Calculated properties

When orthorhombic NiFeAg₂Co₆ (Amm2) is calculated with DFT-PBEsol, the calculated band-gap energy is 0.00 eV.

When SrCaBi4O8 (Cm) is calculated with TASK, the calculated band-gap energy is 3.79 eV.